Formula  Space group  System  Functional  Remark  Result
Pt₂CaSi₂  I4/mmm, no. 139  -  r2SCAN, for the best-conducting or the mean polarisation  -  lowest plasmon excitation energy (polarization-averaged or polarized along the best-conducting direction) 16.71 eV
PdMgSr  Pnma, no. 62  -  r2SCAN, for the best-conducting or the mean polarisation  -  lowest plasmon excitation energy (polarization-averaged or polarized along the best-conducting direction) 6.97 eV
AlLi₂B₄  R-3m, no. 166  -  r2SCAN, for the best-conducting or the mean polarisation  above a zero of ε1 at 2.55 eV that is too damped to count  lowest plasmon excitation energy (polarization-averaged or polarized along the best-conducting direction) 19.10 eV
Ca₂GeAsN₂  P4mm, no. 99  wavelength: 633, thickness: 20  r2SCAN, for the best-conducting or the mean polarisation  -  lowest plasmon excitation energy (polarization-averaged or polarized along the best-conducting direction) 12.38 eV; ħω at interband Im ε = 1 (best-conducting or mean polarization) 0.67 eV
Al₂Pt₂Y  I4/mmm, no. 139  -  r2SCAN, for the best-conducting or the mean polarisation  -  lowest plasmon excitation energy (polarization-averaged or polarized along the best-conducting direction) 16.18 eV
Nb2In7C  R-3m  wavelength: 633, thickness: 10  PBEsol, for the best-conducting or the mean polarisation  -  lowest plasmon excitation energy (polarization-averaged or polarized along the best-conducting direction) 12.80 eV
Na2SnBi  P4/mmm  -  r2SCAN+rVV10, for the best-conducting or the mean polarisation  -  lowest plasmon excitation energy (polarization-averaged or polarized along the best-conducting direction) 3.45 eV
BiSrI  P4/nmm, no. 129  wavelength: 633, thickness: 10  PBEsol, for the best-conducting or the mean polarisation  -  lowest plasmon excitation energy (polarization-averaged or polarized along the best-conducting direction) 2.33 eV
Ca2Hg  Pnma  -  r2SCAN, for the best-conducting or the mean polarisation  above a zero of ε1 at 3.25 eV that is too damped to count  lowest plasmon excitation energy (polarization-averaged or polarized along the best-conducting direction) 7.54 eV
In₂Cd₃Ba  P6/mmm, no. 191  wavelength: 633, thickness: 10  PBE, for the best-conducting or the mean polarisation  -  lowest plasmon excitation energy (polarization-averaged or polarized along the best-conducting direction) 8.33 eV
covellite copper(II) sulphide  -  -  r2SCAN+rVV10, for the best-conducting or the mean polarisation  -  lowest plasmon excitation energy (polarization-averaged or polarized along the best-conducting direction) 1.78 eV
AlMgY  P-62m, no. 189  wavelength: 532, thickness: 10  r2SCAN, for the best-conducting or the mean polarisation  -  lowest plasmon excitation energy (polarization-averaged or polarized along the best-conducting direction) 12.98 eV
In₃HgBa  I4mm, no. 107  -  r2SCAN+rVV10, for the best-conducting or the mean polarisation  -  lowest plasmon excitation energy (polarization-averaged or polarized along the best-conducting direction) 9.82 eV
TlTe2  P-3m1  -  r2SCAN+rVV10, for the best-conducting or the mean polarisation  -  lowest plasmon excitation energy (polarization-averaged or polarized along the best-conducting direction) 14.64 eV
Re₂BaP₂  I4/mmm, no. 139  -  r2SCAN, for the best-conducting or the mean polarisation  -  lowest plasmon excitation energy (polarization-averaged or polarized along the best-conducting direction) 8.07 eV
ZnPdCa  Pnma, no. 62  -  r2SCAN, for the best-conducting or the mean polarisation  -  lowest plasmon excitation energy (polarization-averaged or polarized along the best-conducting direction) 6.81 eV